Computed values

compound, case, method, remark, result
amorphous gallium zinc oxide with an atomic Ga:Zn ratio of 2:1, "H atom (of a hydroxyl; nearest O at 0.971 and 2.19 Å; its O has Ga at 1.94 Å (which has 3 O), Zn at 2.10 Å (4 O), Zn at 2.12 Å (4 O)) at interstitial H (charge -1; as a hydroxyl; nearest metals Ga at 2.4 Å, Zn at 2.5 Å, Ga at 2.7 Å, Zn at 2.8 Å and Ga at 2.9 Å)", LAK on r2SCAN geometries, "such values missed their lab check, which had only other elements; a learned potential made the glass; metals trap two of the electrons; includes a lasting rearrangement of the glass", NQCC C_Q for ²H 0.285 MHz; ηQ 0.06
(01-12) surface of α-AlF3 at its hexacoordinate site, "ligand transfer F* + AlCl(CH3)2 → CH3* + AlFCl(CH3), which hands CH3 to a top Al atom (originally bonded to 6 F; already with 1 CH3 in place of as many F), 1.92 nm² surface cell", HSE06-D3(BJ)//r2SCAN+rVV10, not checked against measurements; the product has a lower form, "net reaction energy including product desorption, relative to the separated reactants 2.10 eV; desorption energy of the gaseous reaction product 2.54 eV"